Simulation summary

Within DFT (PBEsol), AlInO$_3$ (space group #161) (remark: doubtful: two programs disagree under PBEsol) is found to have a birefringence (extraordinary less ordinary index) of -0.066.
CdAl2O4 (space group P-42m) was studied in DFT (PBEsol) (remark: doubtful: two programs disagree under PBEsol), where its birefringence (extraordinary less ordinary index) equals 0.046.
Within DFT (PBEsol), BaF$_4$Sr (space group #123) (superlattice, 1/1 stacking) is found to have a birefringence (extraordinary less ordinary index) of 0.002.
Ca$_2$O$_3$Zn (space group #164) was studied in DFT (PBEsol) (remark: doubtful: two programs disagree under PBEsol), where its birefringence (extraordinary less ordinary index) equals -0.047.
Within r2SCAN+D3(BJ), zinc-blende OZn is found to have a birefringence (extraordinary less ordinary index) of 0.000. Experiment gives OZn (hexagonal, P63mc) a size of the birefringence of 0.016 (at 589 nm).
Within DFT (PBEsol), BaAcGaO4 (space group I4mm) (remark: doubtful) is found to have a birefringence (extraordinary less ordinary index) of 0.035.
FrCsAgInCl6 (space group F-43m) was studied in DFT (PBEsol), where its birefringence (extraordinary less ordinary index) equals 0.000.
Within DFT (PBEsol), Ga$_2$Mg$_3$O$_6$ (space group #160) is found to have a birefringence (extraordinary less ordinary index) of -0.061.
Within DFT (r2SCAN), AlP (space group #136) (remark: doubtful: two programs disagree under PBEsol) is found to have a birefringence (extraordinary less ordinary index) of -0.044.
Cl$_6$PbRb$_2$ (space group #225) was studied in DFT (PBEsol), where its birefringence (extraordinary less ordinary index) equals 0.000.
Within r2SCAN+D3(BJ)-ATM, AgLa$_2$LiO$_2$Se$_2$ (space group #115) (remark: doubtful) is found to have a birefringence (extraordinary less ordinary index) of -0.075.
Within EV93, Hf3TiRh4P4 (space group P-43m) is found to have a birefringence (extraordinary less ordinary index) of 0.000.
Within DFT (PBEsol), K$_2$Nb$_3$O$_9$Rb (space group #156) is found to have a birefringence (extraordinary less ordinary index) of -0.099.
NiAs-type MgTe (+0.5% biaxial strain parallel to (0001)) was studied in DFT (PBEsol) (remark: doubtful: two programs disagree under PBEsol), where its birefringence (extraordinary less ordinary index) equals 0.027.
Within DFT (PBEsol), HgMgO$_2$ (space group #166) (remark: doubtful) is found to have a birefringence (extraordinary less ordinary index) of 0.276.
Ge$_4$PdPt$_3$Ti$_4$ (space group #215) was studied in DFT (PBEsol), where its birefringence (extraordinary less ordinary index) equals 0.000.
Within DFT (r2SCAN), MgZn2F6 (space group P-31m) (at 8 GPa) (remark: doubtful: two programs disagree under PBEsol) is found to have a birefringence (extraordinary less ordinary index) of -0.041.
Within DFT (r2SCAN), MgO$_2$Zn (space group #160) (at p = 4 GPa) (remark: doubtful: two programs disagree under PBEsol) is found to have a birefringence (extraordinary less ordinary index) of -0.030.
Within DFT (PBEsol), Ge$_2$MgO$_6$Zn (space group #146) is found to have a birefringence (extraordinary less ordinary index) of -0.064.
Within DFT (PBEsol), CaIn2PbCl6 (space group R3) (remark: doubtful: two programs disagree under PBEsol) is found to have a birefringence (extraordinary less ordinary index) of -0.035.
Within DFT (PBEsol), ZrRhSb (space group F-43m) is found to have a birefringence (extraordinary less ordinary index) of 0.000.
Within DFT (PBEsol), HfTi3Rh4As4 (space group P-43m) is found to have a birefringence (extraordinary less ordinary index) of 0.000.
Within DFT (PBEsol), Mg2SnGeO6 (space group R3) is found to have a birefringence (extraordinary less ordinary index) of -0.101.
Ag$_3$SSe$_3$Ta (space group #160) ((0001)-plane biaxial strain: -2.25%, cell clamped out of plane) was studied in DFT (r2SCAN) (remark: doubtful: two programs disagree under PBEsol), where its birefringence (extraordinary less ordinary index) equals 0.046.
HfGe2N4 (space group I-42d) was studied in DFT (r2SCAN) (remark: doubtful: two programs disagree under PBEsol), where its birefringence (extraordinary less ordinary index) equals -0.074.
Cd$_4$OSe$_3$ (space group #215) was studied in AK13, where its birefringence (extraordinary less ordinary index) equals 0.000.
Within DFT (PBEsol), AgBr$_2$Rb (space group #166) (with the lattice vectors of RbKBr$_2$) (remark: doubtful: two programs disagree under PBEsol) is found to have a birefringence (extraordinary less ordinary index) of -0.125.
At$_3$CaNa (space group #194) (at p = 1 GPa) was studied in DFT (r2SCAN) (remark: doubtful: two programs disagree under PBEsol), where its birefringence (extraordinary less ordinary index) equals -0.030.
Within DFT (r2SCAN), NNbO$_2$Sr (space group #99) (remark: doubtful: two programs disagree under PBEsol) is found to have a birefringence (extraordinary less ordinary index) of 0.070.
Al$_2$B$_4$N$_5$P (space group #146) was studied in DFT (PBEsol) (remark: doubtful: two programs disagree under PBEsol), where its birefringence (extraordinary less ordinary index) equals 0.064.
Within DFT (PBEsol), Be$_2$Cd$_2$S$_3$Se (space group #160) (remark: doubtful: two programs disagree under PBEsol) is found to have a birefringence (extraordinary less ordinary index) of 0.096.
CaHfN$_2$ (space group #129) was studied in DFT (PBEsol) (remark: doubtful: two programs disagree under PBEsol), where its birefringence (extraordinary less ordinary index) equals -0.013.